Computed values

Zn5S2SeTe2 (No. 8), biaxially strained by +1% in the (001) plane by Stillinger-Weber (force field) → E_strained − E_unstrained 1.979 meV/atom, avg. in-plane stress (+ = tension) 1.302 GPa
Hg4BeSe5 (No. 82), biaxially strained by -1% in the (001) plane by PET-OMAD-S (machine-learned potential) → E_strained − E_unstrained 0.765 meV/atom, avg. in-plane stress (+ = tension) -0.488 GPa
BiO2 (C2/c), -0.8% uniaxial strain along [100] by vdW-DF3-opt2 → E_strained − E_unstrained 0.448 meV/atom, σ (uniaxial, tension positive) -1.069 GPa
RaNa4P2 (No. 166), -1% axial strain in the [1-100] direction by PET-MAD-S 1.6+D3(BJ) (machine-learned potential) → E_strained − E_unstrained 0.493 meV/atom, σ (uniaxial, tension positive) -0.636 GPa
MgLa2TiO6 (C2/m), +2.4% uniaxial strain along [001] by r2SCAN → E_strained − E_unstrained 5.893 meV/atom, σ (uniaxial, tension positive) 6.509 GPa
ZnSnS2 (No. 160), biaxially strained by +1.5% in the (0001) plane by rev-vdW-DF2 → E_strained − E_unstrained 3.585 meV/atom, avg. in-plane stress (+ = tension) 1.558 GPa
Sn2CdPbSe4 (No. 12), biaxially strained by -1.5% in the (010) plane by r2SCAN → E_strained − E_unstrained 3.364 meV/atom, avg. in-plane stress (+ = tension) -1.377 GPa
AlTlLi2Se4 (No. 82), biaxially strained by -3% in the (001) plane by MS2 → E_strained − E_unstrained 5.878 meV/atom, avg. in-plane stress (+ = tension) -1.277 GPa
Bi3YO4Se2 (No. 38), biaxially strained by -0.5% in the (001) plane by PBEsol → E_strained − E_unstrained 0.601 meV/atom, avg. in-plane stress (+ = tension) -1.088 GPa
Zn5SSe4 (No. 160), biaxially strained by +2.4% in the (11-20) plane by PBEsol → E_strained − E_unstrained 9.606 meV/atom, avg. in-plane stress (+ = tension) 2.902 GPa
SnCdPAs (No. 24), biaxially strained by +2% in the (100) plane by r2SCAN → E_strained − E_unstrained 5.084 meV/atom, avg. in-plane stress (+ = tension) 1.483 GPa
magnesiocoulsonite (V2MgO4), +1.6% axial strain in the [001] direction by SevenNet-0 (machine-learned potential) (remark: not the ground state) → E_strained − E_unstrained 0.018 meV/atom, σ (uniaxial, tension positive) 0.173 GPa
MgO (Fm-3m), +2% uniaxial strain along [001] by PBEsol → E_strained − E_unstrained 2.641 meV/atom, σ (uniaxial, tension positive) 4.413 GPa
Ag2SrS2 (No. 141), +1% axial strain in the [110] direction by PBEsol → E_strained − E_unstrained 0.238 meV/atom, σ (uniaxial, tension positive) 0.333 GPa
half-Heusler PtScSb, biaxially strained by -1% in the (110) plane by PBEsol → E_strained − E_unstrained 3.111 meV/atom, avg. in-plane stress (+ = tension) -2.378 GPa
Ga5P2As2Sb (R3m), -0.5% biaxial strain in the (10-10) plane by r2SCAN → E_strained − E_unstrained 0.552 meV/atom, avg. in-plane stress (+ = tension) -0.792 GPa
Zn2Mg2S3Se (No. 156), +1% axial strain in the [11-20] direction by LDA → E_strained − E_unstrained 0.425 meV/atom, σ (uniaxial, tension positive) 0.665 GPa
TaP (No. 109), biaxially strained by -0.8% in the (001) plane by PBEsol → E_strained − E_unstrained 2.659 meV/atom, avg. in-plane stress (+ = tension) -3.288 GPa
CdMg3TeS3 (No. 160), +1% axial strain in the [11-20] direction by r2SCAN → E_strained − E_unstrained 0.395 meV/atom, σ (uniaxial, tension positive) 0.489 GPa
Pb2AlTaO6 (Fm-3m), -1% biaxial strain in the (001) plane by WC → E_strained − E_unstrained 2.406 meV/atom, avg. in-plane stress (+ = tension) -3.230 GPa
ZnMg3O4 (No. 12), biaxially strained by -1.6% in the (010) plane by rigid-ion Morse (force field) → E_strained − E_unstrained 5.462 meV/atom, avg. in-plane stress (+ = tension) -5.923 GPa
AlAgZr2 (No. 123), +1% axial strain in the [110] direction by PET-OMAD-S (machine-learned potential) → E_strained − E_unstrained 0.679 meV/atom, σ (uniaxial, tension positive) 1.182 GPa
β-TiAl2O5 (No. 63), biaxially strained by -0.75% in the (100) plane by rigid-ion Morse (force field) (remark: doubtful: it relaxed to a cell whose proportions differ from the given one's by over 8%) → E_strained − E_unstrained 0.746 meV/atom, avg. in-plane stress (+ = tension) -1.616 GPa
Sn2GeSi5 (P3m1), +0.8% biaxial strain in the (0001) plane by PET-OMat-S (machine-learned potential) → E_strained − E_unstrained 1.412 meV/atom, avg. in-plane stress (+ = tension) 1.147 GPa